SiN* → N* + Si* on Mo(110) | rev-vdW-DF2 | breaking N-Si bond distance at the TS 2.44 Å | modulus of the imaginary harmonic frequency of the transition structure on a rigid slab 137 cm⁻¹ | net Bader charge of the adsorbate at the transition state -1.25 e | zero-point energy correction to the forward activation energy -0.03 eV
silver (No. 225), cleavage on the (110) plane, fracture between adjacent planes of atoms initially 1.45 Å apart | r2SCAN+rVV10 on r2SCAN geometries (remark: not checked against measurements) | work of cleavage into two relaxed (1×1) surfaces 2.68 J m-2 | unrelaxed cleavage energy (total for both faces) 2.76 J m-2 | σ_max of the rigid traction–separation curve (estimated at the r²SCAN peak position) 14.0 GPa
adlayer of Cp on Co/Si-terminated CoSi2(110), surface cell area 1.62 nm² | rev-vdW-DF2 (remark: not checked against measurements; the surface itself rearranges) | adsorbate formation energy averaged over the layer, 3.1 nm⁻², with chemical potentials set by CH4(g) and H2(g) 5.21 eV
non-polar orthorhombic (Pbcn) Hf0.5Zr0.5O2 with Mn on 3.12% of the cation sites and compensating vacancies on 1.56% of the O sites, stress-free, one quasi-random Zr16Hf15MnO63 cell | HSE06 on r2SCAN+rVV10 geometries (remark: not checked against measurements) | theoretical band gap (counting any defect levels) 3.21 eV
nickel monoaluminide (No. 221), migration of the O interstitial, at the highest-energy saddle point for 3D diffusion, O coordinated by 3 Al and 2 Ni | r2SCAN meta-GGA | O Bader charge -1.62 e | volume of the O atom's Bader basin 9.9 Å^3
H2O adsorbed on H-terminated 4H-SiC(000-1), with one H on each top C atom, undissociated, 1.02 molecules/nm² | r2SCAN+rVV10 (remark: not checked against measurements) | ΔE_ads (negative means binding) -0.16 eV
monoclinic hafnium oxide, Rh_{Hf}, spin-polarized, total moment 2 μB at charge state +1 and 1 μB at charge state 0 | r2SCAN meta-GGA (remark: the spin is unsure; this method missed its lab check) | (+1/0) donor level above the valence band 0.55 eV | (+1/0) donor level below the conduction band 4.04 eV
amorphous In2O3, O atom (bonded to 3 In; 3.18 Å from the defect) at an O vacancy holding two H (charge +2; as one H on metal and a hydroxyl; the missing O was bonded to 4 In; nearest metals In at 1.9 Å, In at 2.2 Å, In at 2.3 Å, In at 2.5 Å and In at 3.7 Å) | r2SCAN meta-GGA (remark: such values missed their lab check; a learned potential made the glass) | ¹⁷O quadrupolar coupling constant C_Q 4.97 MHz | asymmetry parameter η of the electric field gradient tensor 0.07
technetium–gold neutral-atom pair in isolation, state: lowest found, energy reference: free atoms | scalar-relativistic Hartree-Fock (remark: not checked against measurements) | pair interaction energy at an interatomic distance of 0.4 Å 7741.5 eV | pair interaction energy at an interatomic distance of 0.45 Å 5384.7 eV | pair interaction energy at an interatomic distance of 0.5 Å 3832.3 eV | pair interaction energy at an interatomic distance of 0.6 Å 2096.7 eV | pair interaction energy at an interatomic distance of 0.7 Å 1216.5 eV | pair interaction energy at an interatomic distance of 0.8 Å 716.6 eV
clean W(110) surface, C atom (bonded to 3 H and C) of intact adsorbed EtOH, 0.88 nm⁻² coverage | r2SCAN ΔSCF on r2SCAN+rVV10 geometries (remark: not checked against measurements) | core-level C 1s binding-energy shift (relative to C bonded to 3 H and C in gaseous EtOH, after adding the adsorbate-free surface's work function) -0.57 eV | initial-state part of the C 1s shift (relative to C bonded to 3 H and C in gaseous EtOH, after adding the adsorbate-free surface's work function) 1.57 eV | final-state (screening) part of the C 1s shift (relative to C bonded to 3 H and C in gaseous EtOH, after adding the adsorbate-free surface's work function) -2.14 eV
α-germanium telluride (No. 160), Cl_{i} | DD-RSH-CAM + a hydrogenic model with r2SCAN's band mass (remark: a lower state may be missing; the guest may have taken a host atom's site; spin-orbit coupling matters here, and is left out; this method missed its lab check) | (0/-1) acceptor level above the valence band 0.00 eV | (0/-1) acceptor level below the conduction band 0.55 eV
a-SiO_x with x = 1.5 (simulation cell: Si44O66), reaction Si-O + HF → Si-F + H-O of one molecule with one Si-O bond, lowest identified by screening such bonds | r2SCAN+rVV10 (remark: this method missed its lab check on reaction energies; the glass is a bond-switching model) | product-state energy with the free molecule plus empty glass as the zero of energy (negative = more stable) -0.70 eV
gaseous trimethylbismuth (BiMe3), Bi atom (bonded to 3 C), in the isolated-molecule limit | r2SCAN ΔSCF on r2SCAN+rVV10 geometries (remark: its lab check passed, but lacked some of these elements; its calibration, in a metal, may not carry over) | vacuum-referenced Bi 4f7/2 core-level binding energy calibrated against one experimental peak 163.40 eV
amorphous indium gallium zinc oxide with an atomic ratio of In:Ga:Zn = 1:1:4, Zn atom (bonded to 4 O; 3.70 Å from the defect) at an O vacancy (charge 0; the missing O was bonded to 4 Zn; nearest metals Zn at 1.5 Å, Zn at 1.8 Å, Zn at 1.9 Å, Zn at 3.2 Å and Zn at 3.3 Å) | r2SCAN meta-GGA (remark: such values missed their lab check; a learned potential made the glass; the sign means little, as η is near 1) | nuclear quadrupole coupling constant C_Q of ⁶⁷Zn -13.8 MHz | asymmetry parameter η of the electric field gradient tensor 0.91
reaction Ir(Cp)* → Ir(cyclo[CCHCHCHCH])* + H* on Ir(111) | RPBE//rev-vdW-DF2 | intrinsic activation energy of the surface step, from the adsorbed reactant 1.75 eV
wurtzite BeO (P63mc), Hf on Be's site | DD-RSH-CAM | minimum Hf–O interatomic distance in charge state +2 1.91 Å | displacement of Hf from the lattice site in charge state +2 0.17 Å | minimum Hf–O interatomic distance in charge state +1 1.93 Å | displacement of Hf from the lattice site in charge state +1 0.25 Å | minimum Hf–O interatomic distance in charge state 0 2.02 Å | displacement of Hf from the lattice site in charge state 0 0.30 Å